{"formula": "amorphous-phase InGaZnO₄", "case": "O atom (bonded to 2 In and 1 Ga; 2.68 Å from the defect) at an O vacancy holding one H (charge +1; as H on metal; the missing O was bonded to 1 In, 1 Ga and 1 Zn; nearest metals Ga at 2.0 Å, Zn at 2.0 Å, In at 2.5 Å, Zn at 3.2 Å and In at 3.4 Å)", "xc": "LAK on r²SCAN geometries", "remark": "such values missed their lab check; a learned potential made the glass", "electric quadrupole coupling constant C_Q of the O-17 nucleus [MHz]": 4.33}